DFT results

Na3ScCl6 (P21/c), -2.4% biaxial strain in the (001) plane, other dimensions held / hybrid DFT (HSE06) / computed energy band gap: 5.70 eV
tetragonal Al2ScYO6 (I-42m) / DFT (PBE) / computed minimum direct energy gap: 3.008 eV
tetragonal Ga5P2As2Sb (I-4m2) / GFN1-xTB (tight binding) (remark: without LO-TO splitting) / maximum zone-center phonon frequency (no LO-TO splitting): 319 cm-1
hexagonal Ti3P2S3 (P-62m), -0.5% biaxial strain parallel to (0001) / DFT (PBE) / relative change in the (0001) interplanar spacing: 0.284 %
calcite-type cadmium carbonate / DFT (PBEsol) / frequency of the lowest Γ-point optical mode (negative values denote imaginary frequencies): 89.11 cm-1 / ε_∞ (isotropic average): 3.387 / directionally averaged long-wavelength refractive index: 1.840 / n_e − n_o: -0.256 [lab value: refractive index 1.607 (calcite type, at 589 nm, along c)]
monoclinic Al5PAs2Sb2 (Cm), uniaxial [001] strain of -2.4% / PBE+D3(BJ) / m_h* (harmonic average over directions): 0.333 m₀
rhombohedral FeCuC2O6 (R-3), -2.25% biaxial strain parallel to (0001) / WC / largest local spin magnetic moment μ_spin: 3.853 μB
trigonal HgPbSe2 (P3m1) / rVV10 / average volume per atom: 35.3 Å³/atom
orthorhombic WCu2S2Se2 (Fmm2), under 2 GPa / GW (G0W0@PBEsol) / computed energy band gap: 1.44 eV
trigonal VTi2S2Se4 (P3m1), uniaxial [1-100] strain of +0.75% / PBE+D3(BJ) / lattice constant a: 3.409 Å / c-axis length: 17.23 Å / D_calc: 5.063 g cm⁻³ / average nearest-neighbor distance: 2.462 Å / min. Ti–1NN distance: 2.397 Å / longest Ti–X distance (X = first-shell neighbor): 2.551 Å
rock salt strontium telluride (Fm-3m) / PET-OMat-S (machine-learned potential) / incompressibility: 34 GPa [lab value: bulk modulus 40 GPa]
rhombohedral Al2ScYP4 (R-3m) / DFT (PBEsol) / E_form: -0.91 eV per atom